Computed values

crystal; symmetry; system; observed; theory; remark; electron affinity [eV]
Ho3N4OP (112); I4/mcm; terminated by half a plane of P2O2, with N beneath, from the bulk band edges; -; r2SCAN; 4f levels left out; 2.4
Ca2SiB2O7; P-421m; (100) surface, ending in O over Ca, from the bulk band edges; -; HSE06; -; -0.6
copper nickel oxide (CuNiO2); C2/m; (100) surface, O-terminated, with CuNi beneath, from the bulk band edges; -; r²SCAN+U; -; 4.0
inverse spinel O4SnZn2 (001); P4_122; terminated by half a plane of Zn, with ZnSnO4 beneath, from the bulk band edges; O4SnZn2 (Fd-3m): electron affinity 4.33 eV; r2SCAN; -; 4.5
KCaBr3; Pnma; (001) surface, ending in 2 Br over Br, from the bulk band edges; -; r²SCAN+rVV10; -; 1.9
barium zirconium titanium oxide (Ba4Zr3TiO12); P4/mmm; (001) surface, ZrO2-terminated, with BaO, ZrO2, BaO and ZrO2 beneath, from the bulk band edges; -; HSE06; -; 2.9
mixed-valence perovskite AuCsI3 (101); -; terminated by half a plane of Cs, with 2 I beneath, from the bulk band edges; -; HSE06; -; 5.2
Sr4FeSbO8; Cmmm; (010) surface, ending in 2 O over 2 Sr, from the bulk band edges; -; r²SCAN+U; -; 1.2
copper gallium aluminum telluride (Cu2GaAlTe4); I-42m; (101) surface, terminated by half a plane of Ga, with Te beneath, from the bulk band edges; -; r²SCAN+rVV10; -; 4.6
lutetium yttrium oxide (LuYO3); C2; (110) surface, O-terminated, with YO and Y2O beneath, from the bulk band edges; -; HSE06; -; 0.2
As2CuGa3Se2 (001); P-4m2; terminated by half a plane of Cu, with Se beneath, from the bulk band edges; -; HSE06; -; 4.3
gallium rhodium oxide (GaRhO3); R-3; (01-12) surface, terminated by 2 O, with Ga beneath, from the bulk band edges; -; HSE06; -; 3.0
lithium titanium oxide (Li2Ti6O13); C2/m; (20-1) surface, terminated by Li (out of LiO), with O, O (out of LiO) and Ti beneath, from the bulk band edges; -; r2SCAN; -; 2.8
C10H12CdN4O4 (101); P-1; terminated by OH (out of C2O2N2H4), with C (out of CH), C and H beneath, from the bulk band edges; -; HSE06; -; 1.9
Ba6S3Se2Te (100); C2/m; Ba2TeS-terminated, with BaSeS beneath, from the bulk band edges; -; HSE06; -; 2.4
YScGeO5; C2/c; (11-2) surface, ending in O over O and O, from the bulk band edges; -; HSE06; -; 2.2
In3AlSb4; I-42m; (101) surface, ending in half a plane of Sb over In, from the bulk band edges; -; r²SCAN+rVV10; -; 3.9
cubic perovskite CaO3Ti (210); -; terminated by half a plane of CaO, with TiO2 beneath, from the bulk band edges; -; HSE06; -; 3.4
B2FeO4 (011); P-1; B-terminated, with 2 O beneath, from the bulk band edges; -; r²SCAN+U; -; 2.3
olivine-type CaGaO4Y (100); -; GaO-terminated, with 2 O beneath, from the bulk band edges; -; HSE06; -; 2.3
O12S3V (010); P-1; O-terminated, with O and O beneath, from the bulk band edges; -; HSE06; -; 8.3
CuOSeY (001); P4/nmm; terminated by half a plane of Cu, with Se beneath, from the bulk band edges; -; r2SCAN; -; 3.4
lead selenide (PbSe2); C2/m; (110) surface, Se-terminated, with Pb beneath, from the bulk band edges; -; r²SCAN+rVV10; -; 4.6
barium zinc sulfide (Ba2ZnS3); Pnma; (100) surface, Ba-terminated, with S and S beneath, from the bulk band edges; -; HSE06; -; 1.4